Computed values

KZnB₃O₆ [No. 2]; evGW0@r²SCAN; calculated widest DOS gap near the Fermi level EF 7.628 eV; calculated HOMO-LUMO gap 7.628 eV
hexagonal Ga₂S₃, selenium-on-sulfur substitution (site 1 of 3), 1/18 substitution; r²SCAN+D4; calculated widest DOS gap near the Fermi level EF 2.274 eV; calculated HOMO-LUMO gap 2.274 eV; vs lab value: undoped Ga2S3 (Cc): band gap 3.2 eV